First-principles data

Formula & Symmetry & Case & Theory & Result \\
\hline
K5Sr2O2 & P4/mmm & wavelength: 633, thickness: 10 & r2SCAN meta-GGA & b* color value (+ yellow, − blue) 21; chroma √(a*² + b*²) 22; α$_{sol}$ (flat surface) 17 %; visible light transmittance of a film 10 nm thick 96 %; width of the photon-energy interval showing hyperbolic behaviour 0.00 eV; reflectivity difference ΔR between polarisations at λ = 633 nm 2 points \\
trigonal La$_{4}$Ti$_{2}$W$_{7}$O$_{27}$ & #150 & wavelength: 633, thickness: 10 & r2SCAN meta-GGA & b* color value (+ yellow, − blue) 53; chroma √(a*² + b*²) 68; α$_{sol}$ (flat surface) 40 %; reflectivity difference ΔR between polarisations at λ = 633 nm 11 points; spectrally averaged (400–700 nm) volume-normalised absorption of a small nanosphere in water 19.4 μm² per μm³; spectrally averaged (700–1350 nm) volume-normalised absorption of a small nanosphere in water 36.3 μm² per μm³ \\
tetragonal Li$_{5}$Sn$_{2}$Bi & #129 & wavelength: 1550, thickness: 10 & r2SCAN meta-GGA & b* color value (+ yellow, − blue) 5; chroma √(a*² + b*²) 5; α$_{sol}$ (flat surface) 39 %; visible light transmittance of a film 10 nm thick 30 %; width of the photon-energy interval showing hyperbolic behaviour 0.18 eV; reflectivity difference ΔR between polarisations at λ = 1550 nm 33 points \\
orthorhombic Cu$_{2}$Si$_{2}$As$_{3}$P & #31 & wavelength: 633, thickness: 10 & r2SCAN meta-GGA & b* color value (+ yellow, − blue) -7; chroma √(a*² + b*²) 7; α$_{sol}$ (flat surface) 61 %; visible light transmittance of a film 10 nm thick 57 %; width of the photon-energy interval showing hyperbolic behaviour 0.00 eV; reflectivity difference ΔR between polarisations at λ = 633 nm 7 points \\
Sc8N7 & Fm-3m & wavelength: 555, thickness: 200 & GGA-PBEsol & b* color value (+ yellow, − blue) 0.0; chroma √(a*² + b*²) 1; α$_{sol}$ (flat surface) 67 %; visible light transmittance of a film 200 nm thick 1 %; width of the photon-energy interval showing hyperbolic behaviour 0.00 eV; reflectivity difference ΔR between polarisations at λ = 555 nm 0 points \\
trigonal LiCuMn$_{5}$Te$_{8}$ & #156 & wavelength: 633, thickness: 10 & r2SCAN meta-GGA & b* color value (+ yellow, − blue) -3; chroma √(a*² + b*²) 3; α$_{sol}$ (flat surface) 58 %; visible light transmittance of a film 10 nm thick 52 %; width of the photon-energy interval showing hyperbolic behaviour 0.00 eV; reflectivity difference ΔR between polarisations at λ = 633 nm 1 points \\
orthorhombic Li$_{5}$Ge$_{3}$Sb & #38 & wavelength: 633, thickness: 10 & GGA-PBEsol & b* color value (+ yellow, − blue) 1; chroma √(a*² + b*²) 2; α$_{sol}$ (flat surface) 27 %; visible light transmittance of a film 10 nm thick 43 %; width of the photon-energy interval showing hyperbolic behaviour 0.64 eV; reflectivity difference ΔR between polarisations at λ = 633 nm 57 points \\
RhTe2 & P-3m1 & wavelength: 1064, thickness: 10 & r2SCAN meta-GGA & b* color value (+ yellow, − blue) 1; chroma √(a*² + b*²) 1; α$_{sol}$ (flat surface) 40 %; visible light transmittance of a film 10 nm thick 21 %; width of the photon-energy interval showing hyperbolic behaviour 0.00 eV; reflectivity difference ΔR between polarisations at λ = 1064 nm 20 points \\
tetragonal ZnIn$_{22}$SnO$_{32}$ & #111 & wavelength: 555, thickness: 200 & GGA-PBEsol & b* color value (+ yellow, − blue) -5; chroma √(a*² + b*²) 6; α$_{sol}$ (flat surface) 74 %; visible light transmittance of a film 200 nm thick 14 %; width of the photon-energy interval showing hyperbolic behaviour 0.00 eV; reflectivity difference ΔR between polarisations at λ = 555 nm 0 points \\
trigonal NbIn$_{4}$S$_{2}$ & #164 & wavelength: 633, thickness: 10 & r²SCAN+rVV10 & b* color value (+ yellow, − blue) 4; chroma √(a*² + b*²) 4; α$_{sol}$ (flat surface) 20 %; visible light transmittance of a film 10 nm thick 25 %; width of the photon-energy interval showing hyperbolic behaviour 0.00 eV; reflectivity difference ΔR between polarisations at λ = 633 nm 4 points \\
orthorhombic AcTe$_{3}$ & #63 & wavelength: 633, thickness: 10 & r²SCAN+rVV10 & b* color value (+ yellow, − blue) 35; chroma √(a*² + b*²) 35; α$_{sol}$ (flat surface) 42 %; visible light transmittance of a film 10 nm thick 80 %; width of the photon-energy interval showing hyperbolic behaviour 2.09 eV; reflectivity difference ΔR between polarisations at λ = 633 nm 62 points \\
rhombohedral Rh$_{2}$Ir & #166 & wavelength: 633, thickness: 10 & GGA-PBEsol & b* color value (+ yellow, − blue) 1; chroma √(a*² + b*²) 2; α$_{sol}$ (flat surface) 20 %; visible light transmittance of a film 10 nm thick 8 %; width of the photon-energy interval showing hyperbolic behaviour 0.00 eV; reflectivity difference ΔR between polarisations at λ = 633 nm 7 points \\
Sr4NiIn & P-1 & wavelength: 633, thickness: 10 & r2SCAN meta-GGA & b* color value (+ yellow, − blue) 2; chroma √(a*² + b*²) 2; α$_{sol}$ (flat surface) 45 %; visible light transmittance of a film 10 nm thick 37 %; width of the photon-energy interval showing hyperbolic behaviour 0.00 eV; reflectivity difference ΔR between polarisations at λ = 633 nm 5 points \\
orthorhombic yttrium tritelluride & #63 & wavelength: 633, thickness: 10 & r²SCAN+rVV10 & b* color value (+ yellow, − blue) 16; chroma √(a*² + b*²) 24; α$_{sol}$ (flat surface) 42 %; visible light transmittance of a film 10 nm thick 71 %; width of the photon-energy interval showing hyperbolic behaviour 1.92 eV; reflectivity difference ΔR between polarisations at λ = 633 nm 56 points \\
tetragonal BaScSi & #129 & wavelength: 633, thickness: 10 & r²SCAN+rVV10 & b* color value (+ yellow, − blue) 1; chroma √(a*² + b*²) 2; α$_{sol}$ (flat surface) 59 %; visible light transmittance of a film 10 nm thick 30 %; width of the photon-energy interval showing hyperbolic behaviour 0.00 eV; reflectivity difference ΔR between polarisations at λ = 633 nm 4 points \\
trigonal PtAuTe$_{4}$ & #164 & wavelength: 633, thickness: 10 & r²SCAN+D4 & b* color value (+ yellow, − blue) 8; chroma √(a*² + b*²) 8; α$_{sol}$ (flat surface) 25 %; visible light transmittance of a film 10 nm thick 24 %; width of the photon-energy interval showing hyperbolic behaviour 0.00 eV; reflectivity difference ΔR between polarisations at λ = 633 nm 4 points \\
rhombohedral In$_{3}$Se$_{4}$ & #166 & wavelength: 633, thickness: 10 & r2SCAN meta-GGA & b* color value (+ yellow, − blue) -5; chroma √(a*² + b*²) 6; α$_{sol}$ (flat surface) 61 %; visible light transmittance of a film 10 nm thick 53 %; width of the photon-energy interval showing hyperbolic behaviour 0.74 eV; reflectivity difference ΔR between polarisations at λ = 633 nm 4 points \\
NbS2 & R-3m & wavelength: 633, thickness: 10 & r2SCAN meta-GGA & b* color value (+ yellow, − blue) 25; chroma √(a*² + b*²) 27; α$_{sol}$ (flat surface) 55 %; visible light transmittance of a film 10 nm thick 68 %; width of the photon-energy interval showing hyperbolic behaviour 0.31 eV; reflectivity difference ΔR between polarisations at λ = 633 nm 34 points \\
Sr3Fe2Nb4O11 & P4/mmm & wavelength: 633, thickness: 10 & r2SCAN meta-GGA & b* color value (+ yellow, − blue) 9; chroma √(a*² + b*²) 9; α$_{sol}$ (flat surface) 67 %; visible light transmittance of a film 10 nm thick 67 %; width of the photon-energy interval showing hyperbolic behaviour 0.14 eV; reflectivity difference ΔR between polarisations at λ = 633 nm 15 points \\
rhombohedral Ba$_{8}$Pb$_{3}$Bi$_{4}$PtO$_{24}$ & #148 & wavelength: 555, thickness: 200 & r²SCAN+rVV10 & b* color value (+ yellow, − blue) 18; chroma √(a*² + b*²) 19; α$_{sol}$ (flat surface) 76 %; visible light transmittance of a film 200 nm thick 0.00 %; width of the photon-energy interval showing hyperbolic behaviour 0.00 eV; reflectivity difference ΔR between polarisations at λ = 555 nm 0 points \\
tetragonal Mg$_{17}$Cd$_{22}$Sb$_{5}$N$_{6}$ & #123 & wavelength: 800, thickness: 10 & r2SCAN meta-GGA & b* color value (+ yellow, − blue) 10; chroma √(a*² + b*²) 12; α$_{sol}$ (flat surface) 27 %; visible light transmittance of a film 10 nm thick 45 %; width of the photon-energy interval showing hyperbolic behaviour 0.03 eV; reflectivity difference ΔR between polarisations at λ = 800 nm 5 points \\
tetragonal Ba$_{2}$Pd & #141 & wavelength: 633, thickness: 10 & GGA-PBEsol & b* color value (+ yellow, − blue) 14; chroma √(a*² + b*²) 14; α$_{sol}$ (flat surface) 50 %; visible light transmittance of a film 10 nm thick 45 %; width of the photon-energy interval showing hyperbolic behaviour 0.00 eV; reflectivity difference ΔR between polarisations at λ = 633 nm 9 points \\
rhombohedral Li$_{10}$Au$_{3}$Ge$_{3}$Te$_{2}$ & #160 & wavelength: 633, thickness: 10 & r2SCAN meta-GGA & b* color value (+ yellow, − blue) 3; chroma √(a*² + b*²) 4; α$_{sol}$ (flat surface) 55 %; visible light transmittance of a film 10 nm thick 57 %; width of the photon-energy interval showing hyperbolic behaviour 0.78 eV; reflectivity difference ΔR between polarisations at λ = 633 nm 17 points \\
TiVSi4 & F222 & wavelength: 250, thickness: 10 & GGA-PBEsol & b* color value (+ yellow, − blue) 3; chroma √(a*² + b*²) 3; α$_{sol}$ (flat surface) 48 %; visible light transmittance of a film 10 nm thick 19 %; width of the photon-energy interval showing hyperbolic behaviour 0.00 eV; reflectivity difference ΔR between polarisations at λ = 250 nm 2 points \\
hexagonal MgTi$_{2}$WN$_{4}$ & #194 & wavelength: 633, thickness: 10 & GGA-PBEsol & b* color value (+ yellow, − blue) -4; chroma √(a*² + b*²) 9; α$_{sol}$ (flat surface) 53 %; visible light transmittance of a film 10 nm thick 53 %; width of the photon-energy interval showing hyperbolic behaviour 0.00 eV; reflectivity difference ΔR between polarisations at λ = 633 nm 15 points \\
Sc17CO6N10 & C2/m & wavelength: 555, thickness: 200 & GGA-PBEsol & b* color value (+ yellow, − blue) -13; chroma √(a*² + b*²) 13; α$_{sol}$ (flat surface) 52 %; visible light transmittance of a film 200 nm thick 5 %; width of the photon-energy interval showing hyperbolic behaviour 0.00 eV; reflectivity difference ΔR between polarisations at λ = 555 nm 2 points \\
B2 NiGa & - & wavelength: 633, thickness: 10 & r2SCAN meta-GGA & b* color value (+ yellow, − blue) -2; chroma √(a*² + b*²) 7; α$_{sol}$ (flat surface) 39 %; visible light transmittance of a film 10 nm thick 34 %; width of the photon-energy interval showing hyperbolic behaviour 0.00 eV; reflectivity difference ΔR between polarisations at λ = 633 nm 0 points \\
tetragonal Os$_{4}$AlSi$_{3}$ & #123 & wavelength: 1240, thickness: 10 & r2SCAN meta-GGA & b* color value (+ yellow, − blue) -12; chroma √(a*² + b*²) 13; α$_{sol}$ (flat surface) 46 %; visible light transmittance of a film 10 nm thick 56 %; width of the photon-energy interval showing hyperbolic behaviour 0.00 eV; reflectivity difference ΔR between polarisations at λ = 1240 nm 6 points \\
Bi7Te & Pnnm & wavelength: 633, thickness: 10 & r²SCAN+rVV10 & b* color value (+ yellow, − blue) 1; chroma √(a*² + b*²) 2; α$_{sol}$ (flat surface) 24 %; visible light transmittance of a film 10 nm thick 13 %; width of the photon-energy interval showing hyperbolic behaviour 0.00 eV; reflectivity difference ΔR between polarisations at λ = 633 nm 13 points \\
orthorhombic Al$_{20}$Si$_{4}$P$_{15}$ & #51 & wavelength: 555, thickness: 200 & GGA-PBEsol & b* color value (+ yellow, − blue) -1; chroma √(a*² + b*²) 2; α$_{sol}$ (flat surface) 67 %; visible light transmittance of a film 200 nm thick 2 %; width of the photon-energy interval showing hyperbolic behaviour 0.32 eV; reflectivity difference ΔR between polarisations at λ = 555 nm 13 points \\
tetragonal Sr$_{3}$Ca$_{2}$ZrIr & #129 & wavelength: 633, thickness: 10 & GGA-PBEsol & b* color value (+ yellow, − blue) 18; chroma √(a*² + b*²) 18; α$_{sol}$ (flat surface) 42 %; visible light transmittance of a film 10 nm thick 53 %; width of the photon-energy interval showing hyperbolic behaviour 0.00 eV; reflectivity difference ΔR between polarisations at λ = 633 nm 7 points \\
tetragonal LiCa$_{3}$La$_{3}$Mg$_{6}$Au$_{8}$Te$_{6}$ & #129 & wavelength: 633, thickness: 10 & r2SCAN meta-GGA & b* color value (+ yellow, − blue) 30; chroma √(a*² + b*²) 30; α$_{sol}$ (flat surface) 38 %; visible light transmittance of a film 10 nm thick 55 %; width of the photon-energy interval showing hyperbolic behaviour 0.09 eV; reflectivity difference ΔR between polarisations at λ = 633 nm 5 points \\